Simulation summary

| crystal | theory | result |
|---|---|---|
| WSe2, doped with 10^19.3 cm⁻³ Ta, grown at 600 °C with anion share 0.5 | HSE06 defect energies with mass action | log10 of the hole concentration in cm⁻³ 18.35; log10 of the solubility limit in cm⁻³ 20.53; supersaturation (μ − μ_sat) -0.544 eV |
| WS₂–WSe₂ alloy (12% WSe₂) doped with Nb to 10^20.6 cm⁻³ and grown at 1000 °C at anion share 0.75 | VASP (PBEsol with hybrid band edges) | log10 of the hole concentration in cm⁻³ 20.60; acceptor ionization energy 0.181 eV; supersaturation (μ − μ_sat) 0.107 eV |
| GaSb doped to 10^19.4 cm⁻³ with zinc and grown at 500 °C with the anion chemical potential a fraction 0.65 of the way from the anion-poor to the anion-rich limit | VASP (PBEsol with hybrid band edges) | log10 of the hole concentration in cm⁻³ 19.40; acceptor ionization energy 0.0107 eV; log10(compensating charge concentration [cm^-3]) 14.78; supersaturation (μ − μ_sat) -0.323 eV |
| SnS–SnSe alloy (10% SnSe) doped with K to 10^18.55 cm⁻³ and grown at 400 °C at anion share 0.85 | Our DFT code (r2SCAN) | log10 of the hole concentration in cm⁻³ 19.68; log10(compensating charge concentration [cm^-3]) 12.11 |